Compound & Space group & System & Functional & Remark & Result \\
\hline
Mg2TaPd9 & P4/mmm & neutral V_Pd defect (site 3 of 4), 24-site supercell & r2SCAN+SOC & - & density of states within about 0.4 eV of the Fermi level 0.603 states/eV per atom \\
Rh2AgAuP4O16 & C2/m & - & DFT (r2SCAN) & - & volume 11.9 Å³ per atom \\
2H-TaSe2 & P63/mmc & Ru substituting for Ta, 1 in 8 & PBEsol+SOC & - & density of states within about 0.4 eV of the Fermi level 0.458 states/eV per atom; net spin moment of the cell 0.216 μB; largest spin moment on one atom 0.039 μB \\
(110) Po surface & Pm-3m & d_slab = 11.7 Å & r2SCAN+SOC & doubtful & density of states within about 0.2 eV of the Fermi level 0.603 states/eV per atom \\